r²SCAN-D4//ωB97X-D3(BJ) predicts that the gas-phase dissociative electron attachment e⁻ + ZrH3Cl → ZrH2Cl + H⁻ (remark: not checked against measurements; a structure keeps a stray imaginary mode) has an E_th (thermochemical, 0 K) of 2.30 eV.
r²SCAN+rVV10 gives pseudomorphic Hf on Nb(100) (2 monolayers) a work function (WF) of 3.92 eV, a d_min(first layer–Nb_sub) of 2.99 angstrom, a QTAIM (Bader) charge per atom of the first layer of 0.51 e, an absolute Hirshfeld spin moment per atom of the top layer of 0.39 Bohr magnetons and a surface d-band center vs. E_F, top layer of 1.78 eV.
DFT (PBEsol) gives m-phase HfO2 with P21/c symmetry (ε_xx = ε_yy = 0% referred to the polar phase's (101) plane, this phase's own lowest-energy orientation) (remark: not checked against measurements; the monoclinic phase is strongly distorted) a ΔE vs. polar Pca21 film of 64.8 meV per formula unit.
r²SCAN+rVV10//rev-vdW-DF2 predicts that the reaction Mo(NH3)(Cp)* → Mo(Cp)* + NH3* on Mo/N-terminated β-Mo2N(001) (remark: this method puts whole depositions too far uphill; the program warned about an electronic state) has a reaction energy for separately adsorbed reactants and products of -0.77 eV.
LC-ωPBE-D3(BJ)/SMD//B3LYP-D4 gives water attack on cluster-modeled SiO2 (SiF3-OSi(OSiH3)3) with Si-O bond rupture in aqueous solution (in neat water with 3 additional explicit waters, associative route) (remark: this method missed its lab check) a ΔG(separated reactants → reactant complex) at 25 °C of 14.4 kJ/mol, a G(TS1) − G(separated reactants) for Si–O formation at 25 °C of 25.0 kJ/mol, a ΔG for forming the first intermediate, an adduct, from the separate reactants at 25 °C of 1.4 kJ/mol, a G(TS2) − G(separated reactants) for H transfer at 25 °C of 5.0 kJ/mol, a Gibbs free energy of the second intermediate (adduct) relative to the separated reactants at 25 °C of -7.0 kJ/mol and a Gibbs free energy change at 25 °C from the isolated reactants to the third transition state (transfer of hydrogen) of 13.4 kJ/mol.
DLPNO-CCSD(T)/CBS//B3LYP-D4 plus ωB97M-V/SMD solvation predicts that the aqueous cleavage of the B-O bond of [BF(OH)2-OH]⁻ by HF (3 further explicit waters, etchant at 1 mol/L, an alternative to the lowest path found, direct path with no adduct) (remark: this method missed its lab check) has a ΔG‡(25 °C, largest rise from reactants or any earlier minimum) of 70.1 kJ/mol.
r²SCAN with HSE06 band edges predicts that the P_{N} defect in orthorhombic tantalum(V) nitride (occupying 8f with 4 Ta neighbours at an average 2.12 Å) (remark: an unsure finite-size correction) has a transition level ε(4+/6+) measured from the VBM of 1.23 eV and a transition level ε(4+/6+) measured down from the CBM of 1.04 eV.
transition-state theory on optB88-vdW//r²SCAN+rVV10 predicts that tetrakis(ethylmethylamido)hafnium adsorbed on a full inhibitor layer of ethanol (bound by EtOH → C2H5O* + ½ H2; 5.7 per nm²), less one molecule per cell, on pristine Ru(0001) (surface cell area 1.57 nm²) (remark: not checked against measurements; with estimated vibrations) has a log10(k_des/s⁻¹) for molecular desorption at 150 °C of 10.1 and a log10(k_des/s⁻¹) for molecular desorption at 250 °C of 12.1.
transition-state theory on rev-vdW-DF2//r²SCAN+rVV10 predicts that Mo(CO)6 adsorbed on amorphous Si3N4 with 4.3 F and 4.3 NH per nm² (1.16 nm² cell, gas at 10 Pa) (remark: not checked against measurements; one patch of a glass that a learned potential made; the slab has a lower form) has a log10 of the equilibrium fractional coverage by the intact molecule at 250 °C, ignoring reactions of -9.0.
HSE06 on r²SCAN geometries predicts that an In atom (bonded to 5 O; 3.19 Å from the defect) at interstitial H (charge +1; as a hydroxyl; nearest metals Ga at 2.4 Å, Zn at 2.6 Å, Ga at 3.2 Å, In at 3.2 Å and Ga at 3.4 Å) in low-density non-crystalline InGaZnO4 (mass density 4.75 g/cm³) (remark: such values missed their lab check, which had only other elements; a learned potential made the glass; includes a lasting rearrangement of the glass) has a ¹¹⁵In quadrupole coupling C_Q (eQV_zz/h) of 326 MHz.
r²SCAN+rVV10 gives the band of the Ge-H stretch of GeH bonded to three Ge (one mode per cell) at the reacting site before the step Ge-H* + HfCl4 → Ge-HfCl3* + HCl on H-passivated Ge(111) surface with one H bonded to each top-layer Ge (1.2 nm² surface cell) (remark: not checked against measurements; this method's intensities are noisy on Si and Ge, and weak ones by twofold or more) a per-cell infrared absorption intensity for light polarized normal to the surface of 28 km/mol.
RPBE//rev-vdW-DF2 gives the loss of one H atom from adsorbed CH3C(CH)OH to the Rh(111) surface, leaving CH2C(CH)OH* and H* (remark: not checked against measurements) a reaction energy for separately adsorbed reactants and products of -0.08 eV.
r²SCAN + a wind-force scattering model predicts that the jump of one solute Ga atom into a neighboring Al vacancy in Al [Fm-3m] (2.83 Å jump with fractional vector 0, 0.5, 0.5) (remark: this method missed its lab check) has a K (= Z*_w·ρ, j ∥ jump direction, negative along the electron flow) of -138 μΩ·cm.
r²SCAN+rVV10 predicts that Lu-doped monoclinic Hf0.5Zr0.5O2 (P21/c) with Lu on 6.25% of cation sites and charge-compensating vacancies on 1.56% of O sites (epitaxial constraint: polar phase (001), biaxial strain +2%, orientation of lowest energy for this phase, 1 SQS, Hf15Zr15Lu2O63) (remark: not checked against measurements) has a theoretical band gap E_g (counting any defect levels) of 3.81 eV.
HSE06 (partly with r²SCAN force constants) + T-matrix and Boltzmann transport predicts that the P_{i} defect in 4H-silicon carbide (4H phase, 1 × 10^20 cm^-3 of defects with charge +1, ignoring phonon scattering by free carriers) (remark: the same calculation in r2SCAN missed its lab check on dopants that give free carriers; the defect's scattering is probably a little low; from a small supercell, whose images affect the defect strongly) has a phonon thermal conductivity normal to the c-axis at 300 K of 169 W/m·K and a κ_ph(300 K) along c of 148 W/m·K.
optB88-vdW//r²SCAN+rVV10 predicts that the reaction O-H* + Ru(PhEt)(Et-chd) → O-Ru(PhEt)(Et-chd·H)* (Ru(PhEt)(Et-chd) = (1-ethyl-1,4-cyclohexadiene)(ethylbenzene)ruthenium) at a full inhibitor layer of acetic acid (bound by AcOH + OH* → C2H3O2* + H2O; 3.4 per nm²) on amorphous SiO2 with 4.1×10¹⁴ OH/cm² (surface cell area 1.45 nm²) (remark: not checked against measurements; a spectator ligand has slipped on or left its metal; an unconfirmed saddle; one patch of a glass that a learned potential made; the slab has a lower form) has an E_TS − E(separated reactants) of 1.63 eV, an E_a from the adsorbed state of 2.70 eV and an increase in TS energy caused by the inhibitor, relative to the uninhibited surface, each at its best site of 2.80 eV.